| Compound | Symmetry | Case | Functional | IP [eV] | experimental value |
|---|---|---|---|---|---|
| ScAlCO | R-3m | (01-12) surface | r²SCAN | 3.59 | - |
| Th₃OsH₄O₄(101) surface | P4/mmm | - | r2SCAN+rVV10 | 3.11 | - |
| berndtite (tin disulfide) | P-3m1 | (0001) surface | r2SCAN+rVV10 | 7.08 | SnS2 (P-3m1): ionisation energy 6.44 eV (single crystal, 300 K, slight surface contamination, possible band bending, XPS) |
| scandium dihydrogen phosphate(11-20) surface | R3c | - | r2SCAN+rVV10 | 7.53 | - |